{"compound": "CsCuO", "space_group": "Cmcm", "method": "r²SCAN+U", "net magnetic moment [μB per atom]": 0.0}
{"compound": "La3SnS6", "space_group": "Cm", "method": "r²SCAN+rVV10", "density [g/cm³]": 4.54, "energy above competing phases [meV/atom]": 70, "cohesive energy [eV/atom]": 5.44}
{"compound": "Ta3WB4", "space_group": "Amm2", "method": "r²SCAN", "shear modulus [GPa]": 224, "Young's modulus [GPa]": 544}
{"compound": "AgZn2GaSe2S2", "space_group": "Cm", "method": "r²SCAN+rVV10", "lattice thermal conductivity in its best direction at 300 K by the Boltzmann equation in r2SCAN [W/(m K)]": 2.52}
{"compound": "Mg3Zn2Ga3", "space_group": "Pmmm", "method": "Meep, on r²SCAN", "wire-grid extinction ratio at 365 nm [dB]": 28.0, "wire-grid transmittance at 365 nm [%]": 83}
{"compound": "NiNb2O6 (nickel niobate)", "space_group": "P4_2/mnm", "method": "r²SCAN", "largest atomic moment [μB]": 1.64, "magnetisation [T]": 0.00, "lead of parallel spins over the best other order [meV per magnetic atom]": -8}
{"compound": "wolframite-type MnMoO4", "space_group": "P2/c", "method": "Boltzmann equation in r²SCAN+U", "remark": "without scattering by spins", "ratio of the best direction's lattice thermal conductivity to the worst's at 300 K by the Boltzmann equation in r2SCAN+U": 2.62, "lattice thermal conductivity in r2SCAN+U at 300 K in the worst direction [W/(m K)]": 2.72, "mean lattice thermal conductivity at 300 K by the Boltzmann equation in r2SCAN+U [W/(m K)]": 4.76}
{"compound": "Mg2HgZnSe4", "space_group": "I-42m", "method": "perturbation theory (r²SCAN)", "electronic permittivity, as AMSET was given it": 5.9}